formation of Al(CH₂)(CH₃)₂ and HBr from Al(CH₃)₃ and a free Br atom via gas-phase abstraction
functional: ωB97X-D3(BJ)
q_Hirshfeld(Al) in product 1: 0.56 e
interatomic distance R(Br-H) of the newly created bond in the second product: 1.42 angstrom
Mayer bond order (MBO) of the newly formed Br–H bond in the second product: 0.99
Hirshfeld charge at the Br center of the second product: -0.10 e